Calculated properties

BiSb3Se6, neutral vacant Se site (site 1 of 6) in a sheet, 20-atom cell | DFT-PBEsol | E_vac − E_VBM 4.96 eV